According to r²SCAN, Al6IrSi2 (P31m) has a cell parameter a of 6.657 Å and a c-axis length of 3.746 Å.
At the r2SCAN+rVV10 level, Te substituting for Ge in ilmenite-type ZnGeO3 (R-3) (1 in 8) shows a substitutional energy of 4.37 eV.
At the SevenNet-0 (machine-learned potential) level, SrCuO4 (P-1) shows a Hill shear modulus of 15.73 GPa, an E_VRH of 42.55 GPa, a maximum zone-centre vibrational frequency of the computational cell of 1043 cm⁻¹, a VRH Poisson's ratio of 0.353, a polycrystalline longitudinal sound velocity of 3.991 km/s and a transverse sound velocity vt of the polycrystalline aggregate of 1.904 km/s.
At the HSE level, ordered Zr0.4Ti0.6C (Immm) shows a computed Eg of 0.00 eV.
According to MACE-MPA-0 (machine-learned potential), the (001) surface plane of AlPd8 (I4/mmm) (3.9 Å thick film) has a surface formation energy of 1.41 J m⁻².
According to rev-vdW-DF2, a neutral H interstitial in ZrSnS2Te2 (P-3m1) (24-atom cell) has a density of states within about 0.4 eV of the Fermi energy of 0.490 states/eV per atom.
At the GGA-PBEsol level, the (001) surface plane of Al6CuNi2Rh3 (C2/m) (12.4 Å thick film) shows a density of states within about 0.2 eV of the Fermi energy of 0.473 states/eV per atom.
According to GGA-PBEsol, ZnIr3Fe2 (P4/mmm) (remark: without LO-TO splitting) has a highest phonon wavenumber at q = 0 (without LO–TO splitting) of 291 cm⁻¹.
At the r²SCAN level, CuPt8 (I4/mmm) shows an incompressibility of 261 GPa.
According to MS-PBEl, a neutral C vacancy (VC) (next to 1 Ta and 5 Ti) in Ti3TaC4 (Cmmm) (48-atom supercell, referenced to the pure elements) (remark: doubtful: it includes the strain energy of another functional's geometry) has a formation enthalpy of 0.82 eV.
According to GGA-PBEsol, Al substituting for Zn in Mg3Zn2 (C2/m) (1 in 12) has a substitutional energy of 0.30 eV.
At the GGA-PBEsol level, Pd3Co (P63/mmc) shows a computed Eg of 0.00 eV.
According to r²SCAN, La on the vanadium site (La_V) in A15 AuV3 (1/24 substitution) has a density of states within about 0.4 eV of the Fermi energy of 1.239 states/eV per atom.
According to DFT-LDA, Sc2SeSTe (Cm) (remark: doubtful: the gap is so narrow that the bands may be inverted) has a hole effective mass mh* harmonically averaged over directions of 0.424 m₀.
At the GGA-PBEsol level, Al4RhIr2Ti (R-3m) (remark: not the ground state) shows a density of states within about 0.4 eV of the Fermi energy of 0.622 states/eV per atom, a spin polarisation near the Fermi level of 24.38 % and a largest local magnetic moment (spin contribution) of 0.802 μB.
At the SevenNet-l3i5 (machine-learned potential) level, the (110) surface plane of full-Heusler Co2TiGe (6.1 Å thick film) shows a surface formation energy of 1.55 J m⁻².
At the vdW-DF level, a neutral O vacancy (VO) (site 5 of 5) in H4MnPO5F (P-1) (24-site supercell) shows a total magnetization of the cell of 10 μB and a largest local magnetic moment (spin contribution) of 4.565 μB.
According to DFT-LDA, the (11-20) surface of RbTlZn2Sb2 (P-3m1) (4.5 Å film) has an E_vac − E_CBM of 3.01 eV.
At the AM05 level, a neutral Al vacancy (VAl) (next to 3 As and 1 P) in Al3In2PAs4 (R3m) (40-atom supercell, referenced to the pure elements) (remark: doubtful: it includes the strain energy of another functional's geometry) shows a formation enthalpy of 3.71 eV.
At the GGA-PBEsol level, Zn on the Al site (ZnAl) (4-fold site) in dicalcium aluminate (Fmmm) (1/8 substitution) (remark: doubtful: the moment doesn't fit the electron count, so bands are partly filled on this k-mesh) shows a computed largest energy gap near the Fermi level of 3.544 eV and a computed energy gap between occupied and unoccupied states of 0.000 eV.
According to GGA-PBEsol, a neutral S vacancy (site 3 of 5) in Cd4Zn3S5Te2 (R3m) (42-atom cell, from the pure elements) has a formation enthalpy of 2.73 eV.
According to r²SCAN, Ag substituting for Mg in MgZrIn6 (P4/mmm) (1 in 4) has a cell parameter a of 6.461 Å, a c-axis length of 4.396 Å, an average distance from the dopant site to its 12 nearest neighbors of 3.159 Å and a ΔV/V (per-atom volumes) of -0.258 %.
According to r2SCAN+rVV10, W3NbCN3 (P-6m2) has a density of states within about 0.4 eV of the Fermi energy of 0.336 states/eV per atom.
According to r²SCAN, a film, in (100) orientation, of FeCuSb (~8 Å thick, outermost Cu replaced by Mn) has a WF of 4.12 eV.